{"compound": "m-HfO2", "system": "tantalum at an interstitial site (Ta_i), charge -2, spin 1/2, about C1 symmetry, nucleus: O with 4 Hf at 2.15 to 2.27 Å and 1 Ta at 2.22 Å, 2.22 Å from the atom with the most spin", "method": "r2SCAN on HSE06 geometries", "remark": "this charge is never the stable one; in a test radical the isotropic part was over 25% off the all-electron value", "isotropic hyperfine parameter a for ¹⁷O [MHz]": -9.70, "A_dip(¹⁷O) (A∥ = A_iso + 2A_dip) [MHz]": -2.31}
{"compound": "α-quartz SiO2", "space_group": "P3221", "system": "Be on Si's site, charge -1, spin 1/2, about C1 symmetry, nucleus: O with 1 Si at 1.62 Å and 1 Be at 1.64 Å, 2.27 Å from the atom with the most spin", "method": "r2SCAN on HSE06 geometries", "remark": "in a test radical the isotropic part was over 25% off the all-electron value", "isotropic hyperfine parameter a for ¹⁷O [MHz]": -79.1, "A_dip(¹⁷O) (A∥ = A_iso + 2A_dip) [MHz]": -72.5}
{"compound": "wurtzite ZnO", "system": "zinc vacancy (V_Zn), charge 0, spin 1, about Cs symmetry, nucleus: O with 4 Zn at 1.95 to 1.99 Å, 3.02 Å from the atom with the most spin, mean of 2 alike", "method": "r2SCAN on HSE06 geometries", "remark": "in a test radical the isotropic part was over 25% off the all-electron value", "isotropic hyperfine parameter a for ¹⁷O [MHz]": -2.44, "A_dip(¹⁷O) (A∥ = A_iso + 2A_dip) [MHz]": -3.82}
{"compound": "alpha-Al2O3", "space_group": "R-3c", "system": "copper atom occupying an aluminum lattice site (Cu_Al), charge -1, spin 1/2, about C1 symmetry, nucleus: O with 3 Al at 1.80 to 1.92 Å and 1 Cu at 2.16 Å, 2.16 Å from the atom with the most spin", "method": "r2SCAN on HSE06 geometries", "remark": "in a test radical the isotropic part was over 25% off the all-electron value", "isotropic hyperfine parameter a for ¹⁷O [MHz]": -8.07, "A_dip(¹⁷O) (A∥ = A_iso + 2A_dip) [MHz]": -4.53}